{"formula": "interstitial F in amorphous Ga-Zn-O with an Ga/Zn atomic ratio of 2/1", "case": "mean over sites", "xc": "HSE06 (relaxed in HSE06)", "remark": "a learned potential made the glass; not checked against measurements; a lower hop is often missed; one hop doesn't show how mobile it is", "minimum hopping barrier E_b of F in charge state -1 [eV]": 0.72}
{"formula": "W2C", "sg": "P-31m", "case": "Be on W's site, rich limits set by the pure elements or spontaneous vacancies, ignoring other compounds", "xc": "optB86b-vdW on r2SCAN geometries", "remark": "not checked against measurements", "solution energy of Be under W-rich conditions, relative to bulk Be [eV]": 0.77, "solution energy of Be under C-rich conditions, relative to bulk Be [eV]": 0.69}
{"formula": "amorphous In-Ga-Zn oxide (In:Ga:Zn = 4:1:1)", "case": "Zn atom (neighbours O at 1.94, 1.96 and 2.22 Å; H at 1.60 Å; nearest metal In at 2.79 Å; 1.6 Å from the defect) at an O vacancy with one H 2.9 Å away (charge -1; as H on metal; the missing O was bonded to 3 In and 1 Zn; the metals nearest to the vacant site are In at 1.9 Å, In at 2.1 Å, Zn at 2.2 Å, In at 2.2 Å and In at 3.6 Å)", "xc": "r2SCAN ΔSCF", "remark": "not checked against measurements; a learned potential made the glass; it may ionize in a larger cell; metals trap two of the electrons, and in HSE06 such forms are almost never as stable as charge +1; without the cell's charged background, about 0.2 eV higher per unit of positive charge", "Zn 2p core-level shift (CLS) from the mean Zn binding energy in the pristine film [eV]": 0.05}
{"formula": "interstitial H near the interfaces of Hf0.5Zr0.5O2 on an interfacial SiO2 layer on Si(001)", "case": "0.7 Å into the amorphous SiO2 from interface 2, the first interface of SiO2 with Hf0.5Zr0.5O2, bonded to 1 O at charge +1, bonded to 1 Hf at charge -1", "xc": "hybrid DFT (HSE06)", "remark": "one site in one model; one charge is only metastable; the H stays a proton, with its electrons on the stack's own atoms; its depth differs with its charge; this method missed its lab check", "thermodynamic transition level ε(0/-1) relative to the Si valence band maximum [eV]": -1.45, "thermodynamic transition level (0/-1), energy below the conduction band minimum of Si [eV]": 2.58, "(0/-1) charge transition level above the a-SiO2 VBM [eV]": 2.08, "CTL (0/-1) depth below the a-SiO2 CBM [eV]": 5.40, "(0/-1) charge transition level above the a-Hf0.5Zr0.5O2 VBM [eV]": 1.65, "CTL (0/-1) depth below the a-Hf0.5Zr0.5O2 CBM [eV]": 3.66}
{"formula": "bare TiN(100)", "case": "band of the symmetric Si-C stretch of CH3 bonded to Si (one mode per cell) at the reacting site after the step SiMe3Cl → SiMe3* + Cl*, 1.2 nm² cell", "xc": "rev-vdW-DF2", "remark": "not checked against measurements; the product may have lower forms", "infrared intensity I_⊥ (per cell, field perpendicular to the surface plane) [km/mol]": 0.1}
{"formula": "the reaction NbI5* → NbI4* + I* on Si-terminated NbSi2(10-12) precovered with 3.3 N(CH3)2 per nm²", "case": "1.53 nm² cell", "xc": "RPBE//rev-vdW-DF2", "remark": "the barrier may be too high, as the path starts above the reactants' lowest state; the saddle has no imaginary mode on a rigid slab; the surface itself rearranges; the layer rearranges into a higher form than its reference, and a lower one may exist; the search may have missed a lower arrangement of the layer", "transition-state energy referenced to the vapour-phase reactant [eV]": 1.61, "E_TS(covered) − E_TS(clean), both relative to the gas phase [eV]": 2.86}
{"formula": "structurally rearranged model of a-Si3N4 with F and NH species", "case": "one impact of a neutral 50 eV Ar atom, incident along the normal, aimed at a point 0.1 Å from the middle of the widest gap between the top atoms, on a line that passes 0.24 Å from H 1.7 Å below the top and 0.37 Å from N 2.5 Å below the top, slab at 0 K, at the moment of the greatest force on the projectile", "xc": "r2SCAN molecular dynamics", "remark": "one trajectory, not a mean; a learned potential made the glass", "net force on the projectile [eV/Å]": 30.4, "nearest-neighbour projectile–N separation d_NN [angstrom]": 1.62, "E_kin,proj [eV]": 30.00}
{"formula": "tetragonal (P42/nmc) HfO2 with Li on 6.25% of the cation sites and compensating vacancies on 4.69% of the O sites", "case": "stress-free, one quasi-random Hf30Li2O61 cell", "xc": "r2SCAN+rVV10", "remark": "the tetragonal cell is distorted, and is tetragonal only on average", "cell volume normalised by the number of cation sites [Å³]": 32.89}
{"formula": "α-cristobalite SiO2(101) slab with 4.9 single Si–OH groups per square nanometer of surface", "case": "reaction O-H* + GeCl4 + pyridine → O-GeCl3* + pyridine·HCl (first ligand exchange), 1.63 nm² cell", "xc": "transition-state theory on HSE06-D3(BJ)//r2SCAN+rVV10 with a ωB97M-V cluster correction", "remark": "r2SCAN+rVV10 missed its lab check on barriers; the products lie above the transition state", "log10(k_f/s⁻¹) at 100 °C starting from the adsorbed pre-reaction complex": 5.4, "log10(k_f/s⁻¹) at 200 °C starting from the adsorbed pre-reaction complex": 6.7, "log10(k_f/s⁻¹) at 300 °C starting from the adsorbed pre-reaction complex": 7.5, "log10(k_f/s⁻¹) at 400 °C starting from the adsorbed pre-reaction complex": 8.1}
{"formula": "dimerized (100) surface of Si0.5Ge0.5 with (2×1) periodicity and one chlorine atom adsorbed on each dimer atom", "case": "C atom (in CH3; bonded to 3 H, and to Si of the surface) of reacted AlMe3 (split into C2H6AlCl (with Cl from the slab, on Cl) and CH3 (on Si)), coverage 0.82 per nm²", "xc": "r2SCAN ΔSCF on r2SCAN+rVV10 geometries", "remark": "its lab check passed, but had no case like this; one random arrangement of the alloy; other products may be lower", "E_B(C 1s) (adsorbate-free surface E_vac = 0, calibrated to one experimental line) [eV]": 289.19}
{"formula": "(-111)-oriented monoclinic HfO2 after surface hydroxylation (2.3 × 10¹⁴ terminal and 2.3 × 10¹⁴ bridging OH groups/cm²)", "case": "C atom (bonded to O and Co; C-O 1.16 Å, C-Co 1.73 Å) of intact adsorbed Co(CO)3(NO), coverage 0.76 per nm²", "xc": "r2SCAN ΔSCF on r2SCAN+rVV10 geometries", "remark": "its lab check passed, but had no case like this; a bond of the surface opens; less sure, as electrons probably drifted into a level that the hole pulls down", "E_B(C 1s) (adsorbate-free surface E_vac = 0, calibrated to one experimental line) [eV]": 292.05}
{"formula": "substrate-free film of 7 cation layers cut parallel to (0001) from a wurtzite-type ZnO crystal (P63mc)", "case": "2×2 cell, with 2 × (OH⁻ added on the positive face and H⁺ added on the negative face), doped with 1 Ca for Zn per 36 Å² cell, dopants in the outermost cation layer at the polarization's negative face", "xc": "LDA on r2SCAN+rVV10 geometries", "remark": "not checked against measurements", "solution energy (taking up rock-salt CaO and giving off wurtzite ZnO) [eV per Ca]": 0.444}
{"formula": "reaction Ni(CH2CHCH2)2* → Ni(CH2CHCH2)(CH2CCH2)* + H* on Ni-terminated δ-Ni2Si(100) (axes b < a < c) precovered with 2.9 N(CH3)2 per nm²", "case": "1.05 nm² cell", "xc": "rev-vdW-DF2", "remark": "this method missed its lab check on clean surfaces' barriers; the layer rearranges into a higher form than its reference, and a lower one may exist; it binds differently on the clean surface", "E_TS(covered) − E_TS(clean), both relative to the gas phase [eV]": 1.47}
{"formula": "gas-phase dissociation Pt(MeCp)Me2(NH2) → Pt(MeCp)Me(NH2) + CH3", "xc": "ωB97M-V//ωB97X-D3(BJ)", "remark": "not checked against measurements", "dissociation energy at 0 K [eV]": 1.87}
{"formula": "the gas-phase protolysis TiH(CH3)Cl2 + H2 → TiH2(CH3)Cl + HCl", "xc": "collision-limit rate theory on r2SCAN-D4//ωB97X-D3(BJ)", "remark": "the same calculation in ωB97M-V missed its lab check on rates; no saddle was found, and the real rate may be far lower", "upper bound on log10(k_∞/cm³ molecule⁻¹ s⁻¹) at 100 °C": -37.0, "upper bound on log10(k_∞/cm³ molecule⁻¹ s⁻¹) at 200 °C": -30.8, "upper bound on log10(k_∞/cm³ molecule⁻¹ s⁻¹) at 300 °C": -26.8, "upper bound on log10(k_∞/cm³ molecule⁻¹ s⁻¹) at 400 °C": -24.0}
{"formula": "Ga-Zn-O in the amorphous phase (Ga:Zn at. ratio 5:1)", "case": "Ga atom (bonded to 4 O; 3.20 Å from the defect) at interstitial H (charge -1; as a hydroxyl; nearest metals Ga at 2.4 Å, Ga at 2.5 Å, Ga at 2.6 Å, Ga at 3.1 Å and Ga at 3.2 Å)", "xc": "DFT (r2SCAN)", "remark": "not checked against measurements; a learned potential made the glass; metals trap two of the electrons; includes a lasting rearrangement of the glass; without the cell's charged background, about 0.2 eV higher per unit of positive charge; with the core hole its sign may differ", "ΔE_B(Ga 1s, initial state) with respect to the pristine-film Ga average [eV]": 0.26, "Ga 1s BE shift (initial state only, same atom, defective minus pristine) [eV]": 0.10}
{"formula": "Au", "sg": "Fm-3m", "case": "Be on Au's site at the intrinsic stacking fault on (111), relative to its site in the bulk", "xc": "RPBE on rescaled r2SCAN geometries (VASP)", "remark": "not checked against measurements; a lower structure may be missing", "relative energy of the site with local hexagonal stacking at a distance of 1.2 Å from the middle of the fault [eV]": 0.001, "E_seg (cubic stacking, 3.6 Å from the fault midplane) [eV]": -0.006}
{"formula": "In-Zn-O in the amorphous phase (In:Zn at. ratio 1:1)", "case": "O atom (neighbours Zn at 1.89 Å (which has 3 O), Zn at 1.99 Å (4 O), Zn at 2.10 Å (6 O), In at 2.19 Å (6 O); 2.65 Å from the defect) at an O vacancy (charge 0; the missing O was bonded to 1 In and 3 Zn; nearest metals In at 1.9 Å, Zn at 2.0 Å, Zn at 2.3 Å, Zn at 2.4 Å and In at 2.9 Å)", "xc": "r2SCAN ΔSCF", "remark": "not checked against measurements; a learned potential made the glass; it may ionize in a larger cell", "O 1s core-level shift (CLS) from the mean O binding energy in the pristine film [eV]": 0.08}
{"formula": "monolayer MoS2 with 5.7 H per nm² adsorbed", "case": "1.40 nm² cell", "xc": "r2SCAN+rVV10", "remark": "a rebuilt layer, which a real surface needn't reach; its electronic state is in doubt", "E_VBM − E_vac of the slab [eV]": -5.04, "lowest empty electronic level of the slab, measured from vacuum [eV]": -4.57}
{"formula": "aluminum (111) (clean starting surface, added oxygen coverage 3.6 nm⁻²)", "case": "recoil ejection of O from the surface, kick along the outward normal to the O atom, which has 3 O-Al bonds to the surface and is outermost, 0.83 nm² cell at 0 K, one trajectory after a recoil of 9.299 eV", "xc": "r2SCAN molecular dynamics", "local magnetic moment in the atomic spheres of the O at 68.94 fs [Bohr magnetons]": 1.29}
{"formula": "CH3C(C)(O)O* → CH3C(O)O* + C* on Ir(100)", "xc": "optB88-vdW//rev-vdW-DF2", "remark": "the same calculation in rev-vdW-DF2 missed its lab check", "activation barrier relative to the adsorbed reactant [eV]": 0.36}
{"formula": "supported Sn_5 cluster on a single layer of MoSe2", "case": "lowest heaped or upright form", "xc": "r2SCAN+rVV10", "minimum Sn-Sn interatomic distance in the cluster [angstrom]": 2.82, "shortest bond length to surface Se [angstrom]": 3.06, "cluster charge by Bader (QTAIM) partitioning [e]": 0.19, "net spin magnetization of the cluster by Hirshfeld partitioning [Bohr magnetons]": 0.0, "cluster/support interaction energy with the isolated cluster kept at its adsorbed geometry (positive for attraction) [eV]": 0.89}
{"formula": "[Hf(C6H4O2)2(OH)(H2O)2]⁻(aq)", "case": "pentagonal bipyramidal, singlet, ligand bound by 4 phenolic O; ligand, in any protonation state: catecholate", "xc": "B3LYP-D4/C-PCM with no outer waters", "oxygen–hydrogen bond length for the most positive hydrogen [angstrom]": 0.971, "ZPVE [kJ mol⁻¹]": 612.9, "coordination number of hafnium": 7}
{"formula": "CoSi2", "sg": "Fm-3m", "case": "interstitial Cd", "xc": "optB86b-vdW on r2SCAN geometries", "remark": "not checked against measurements; it pushes an atom of Co off its site", "heat of solution of Cd from bulk cadmium [eV]": 3.27}